Computed values

According to PBEsol on r2SCAN geometries, La in solid solution in cubic ZrN (zirconium(III) nitride) (Fm-3m) (rich limits from the elemental reference phases or the onset of spontaneous vacancy formation, neglecting secondary compound phases) (remark: the same calculation in r2SCAN missed its lab check) has a Zr-rich equilibrium activation enthalpy of diffusion via V_Zr, with its most stable site as the zero of energy of 7.27 eV and an activation energy for Zr-vacancy-mediated diffusion at equilibrium under N-rich conditions, referenced to the most stable site of 4.30 eV.

At the r²SCAN level, W in solid solution in cubic ZrC (zirconium(IV) carbide) (Fm-3m) (rich limits from the elemental reference phases or the onset of spontaneous vacancy formation, neglecting secondary compound phases) (remark: this method missed its lab check; this route is in doubt) shows a Zr-rich equilibrium activation enthalpy of diffusion via V_Zr, with its most stable site as the zero of energy of 12.54 eV and an activation energy for Zr-vacancy-mediated diffusion at equilibrium under C-rich conditions, referenced to the most stable site of 11.39 eV.

At the r²SCAN level, Re in solid solution in orthorhombic ZrSi2 (zirconium disilicide) (Cmcm) (rich limits from the elemental reference phases or the onset of spontaneous vacancy formation, neglecting secondary compound phases) (remark: this method missed its lab check; this route is in doubt) shows a Zr-rich equilibrium activation enthalpy of diffusion via V_Zr, with its most stable site as the zero of energy of 9.36 eV and an activation energy for Zr-vacancy-mediated diffusion at equilibrium under Si-rich conditions, referenced to the most stable site of 6.19 eV.